We ran HSE06 on r²SCAN geometries on an O atom (bonded to 1 In, 1 Ga and 2 Zn; 3.93 Å from the defect) at an O vacancy (charge +2; the missing O was bonded to 1 In, 2 Ga and 1 Zn; nearest metals Zn at 2.0 Å, In at 2.1 Å, Ga at 2.2 Å, Ga at 2.3 Å and In at 3.7 Å) in amorphous 3:1:2 indium-gallium-zinc oxide (remark: such values missed their lab check; a learned potential made the glass; includes a lasting rearrangement of the glass) and found that its NQCC C_Q for ¹⁷O is -2.25 MHz.